Computed values

When an O atom (bonded to 2 In and 1 Zn; 3.97 Å from the defect) at interstitial H (charge -1; as H on metal; nearest metals In at 1.8 Å, In at 1.9 Å, In at 2.1 Å, Zn at 3.1 Å and In at 3.4 Å) in amorphous In-Zn oxide (In:Zn = 5:1) is calculated with r²SCAN (remark: not checked against measurements; a learned potential made the glass; the structure isn't a minimum in HSE06; usually not the lowest form at this charge; without the cell's charged background, about 0.2 eV higher per unit of positive charge; with the core hole its sign may differ), the initial-state contribution to the O 1s binding energy shift from the average over O atoms in the defect-free film is 0.17 eV and the initial-state contribution to the O 1s binding energy shift, referenced to the same atom with no defect present is -0.22 eV.